{"compound": "full-Heusler Ni₂HfSn", "system": "DFT-r2SCAN optimised crystal structure", "method": "hybrid DFT (HSE06)", "average carrier speed at the Fermi level [×10⁵ m/s]": 6.16}
{"compound": "NbVP", "space_group": "Pnma", "system": "r2SCAN structure, axes b < a < c", "method": "r²SCAN with spin–orbit coupling", "average carrier speed at the Fermi level [×10⁵ m/s]": 4.07}
{"compound": "ScIrGe", "space_group": "Pnma", "system": "r2SCAN structure, axes b < a < c", "method": "LAK", "average carrier speed at the Fermi level [×10⁵ m/s]": 3.04}
{"compound": "o-ScRuSi", "system": "r2SCAN-optimized geometry with lattice parameters b < a < c", "method": "LAK", "average carrier speed at the Fermi level [×10⁵ m/s]": 3.00}
{"compound": "LuNiP", "space_group": "P6₃/mmc", "system": "DFT-r2SCAN optimised crystal structure", "method": "DFT-PBEsol", "average carrier speed at the Fermi level [×10⁵ m/s]": 4.92}
{"compound": "B32 LiIn", "system": "DFT-r2SCAN optimised crystal structure", "method": "DFT-PBEsol", "remark": "the lattice has imaginary phonons at 295 K in one or more functionals", "average carrier speed at the Fermi level [×10⁵ m/s]": 7.73}
{"compound": "La₂Ni₅C₃", "space_group": "P4/mbm", "system": "DFT-r2SCAN optimised crystal structure", "method": "LAK", "average carrier speed at the Fermi level [×10⁵ m/s]": 2.12}
{"compound": "BaAg₂", "space_group": "P6/mmm", "system": "DFT-r2SCAN optimised crystal structure", "method": "LAK", "average carrier speed at the Fermi level [×10⁵ m/s]": 7.44}
{"compound": "B33 TiNi", "space_group": "Cmcm", "system": "r2SCAN structure, axes a < c < b", "method": "DFT (r2SCAN)", "average carrier speed at the Fermi level [×10⁵ m/s]": 3.79}
{"compound": "molybdenum", "space_group": "Im3̄m", "system": "DFT-r2SCAN optimised crystal structure", "method": "r²SCAN with spin–orbit coupling", "average carrier speed at the Fermi level [×10⁵ m/s]": 9.48}
{"compound": "LaPdP", "space_group": "P6₃/mmc", "system": "DFT-r2SCAN optimised crystal structure", "method": "DFT-PBEsol", "average carrier speed at the Fermi level [×10⁵ m/s]": 4.22}
{"compound": "antiperovskite La₃InC", "system": "DFT-r2SCAN optimised crystal structure", "method": "r²SCAN with spin–orbit coupling", "average carrier speed at the Fermi level [×10⁵ m/s]": 3.11}
{"compound": "ZrRhSn", "space_group": "P6̄2c", "system": "DFT-r2SCAN optimised crystal structure", "method": "hybrid DFT (HSE06)", "average carrier speed at the Fermi level [×10⁵ m/s]": 3.22}
{"compound": "HfIr₃B₄", "space_group": "P6₃/m", "system": "DFT-r2SCAN optimised crystal structure", "method": "hybrid DFT (HSE06)", "average carrier speed at the Fermi level [×10⁵ m/s]": 3.92}
{"compound": "Zr₅AgPb₃", "space_group": "P6₃/mcm", "system": "DFT-r2SCAN optimised crystal structure", "method": "DFT-PBEsol", "average carrier speed at the Fermi level [×10⁵ m/s]": 2.74}
{"compound": "MoTe2", "space_group": "P21/m", "system": "r2SCAN structure, axes b < a < c", "method": "r²SCAN with spin–orbit coupling", "remark": "without dispersion, so weakly bound layers or chains may lie too far apart; its Fermi surface is small, so slight doping could change this greatly", "average carrier speed at the Fermi level [×10⁵ m/s]": 2.27}